First-principles data

orthorhombic Au$_{3}$YS$_{3}$ [Fddd, orthorhombic] / r2SCAN+rVV10 / calculated density: 8.24 g/cm³ / energy above the lowest-energy combination of other phases: 105 meV atom⁻¹ / cohesive energy (E$_{coh}$): 4.37 eV per atom
monoclinic Sn$_{2}$PO$_{4}$F [P2$_{1}$/c, monoclinic] / the learned potential PET-MAD, at its own relaxed structure and not DFT's / MLIP-relaxed volume: 17.05 Å^3/atom / formation energy ΔE$_{f}$ with structures relaxed and evaluated by a machine-learned interatomic potential: -2.049 eV per atom / ML-potential decomposition energy (negative if stable, all structures relaxed with the same potential): 23 meV atom⁻¹
orthorhombic Mn$_{3}$Cu$_{2}$Se$_{4}$ [Pna2$_{1}$, orthorhombic] / r2SCAN / compression modulus: 55 GPa
tetragonal PbF$_{2}$ [I4/mmm, tetragonal] / r2SCAN / formation energy: -2.35 eV per atom; vs expt.: PbF2 (phase not stated): formation enthalpy -158.5 kcal/mol (single crystal, 298 K)
orthorhombic Sr$_{5}$As$_{2}$S$_{2}$ [Pmc2$_{1}$, orthorhombic] / r2SCAN / mean atomic volume: 30.3 Å^3/atom
orthorhombic V$_{2}$CdO$_{6}$ (311) [Pbcn, orthorhombic] / r2SCAN / E$_{surf}$: 0.69 J/m^2
rhombohedral Ga$_{6}$CoO [R$\bar{3}$m, rhombohedral] / r2SCAN / mean atomic volume: 18.1 Å^3/atom
trigonal Ta$_{3}$N$_{2}$ [P31m, trigonal] / r2SCAN / mean atomic volume: 12.3 Å^3/atom
trigonal RuB$_{3}$ [P$\bar{3}$m1, trigonal] / r2SCAN / calculated density: 6.70 g/cm³ / energy above the lowest-energy combination of other phases: 39 meV atom⁻¹ / cohesive energy (E$_{coh}$): 6.41 eV per atom / DOS(E$_{F}$): 0.15 per eV per atom
cubic Ag$_{4}$Rb$_{3}$F$_{12}$ (310) [Im$\bar{3}$m, cubic] / r2SCAN / E$_{surf}$: 0.42 J/m^2
triclinic K$_{3}$Mg$_{4}$Ga$_{4}$(NO)F$_{24}$·H$_{2}$O [P1, triclinic] / r2SCAN / formation energy: -2.91 eV per atom
Sr3MnO4 [Pca21] / r2SCAN / formation energy: -2.69 eV per atom
rhombohedral WCu$_{6}$O$_{6}$F$_{6}$ [R$\bar{3}$, rhombohedral] / r2SCAN / shear modulus G: 27 GPa / E-modulus: 73 GPa
CaNdNi6 [R-3m] / r2SCAN (remark: 4f moments left out; the magnetic order is undecided) / net magnetization: 0.19 Bohr magnetons per atom
tetragonal VBa$_{2}$O$_{4}$ [I4/mmm, tetragonal] / r2SCAN+U / calculated density: 6.10 g/cm³ / energy above the lowest-energy combination of other phases: 21 meV atom⁻¹
CeMoO3 [Pnma] / r2SCAN+U / compression modulus: 180 GPa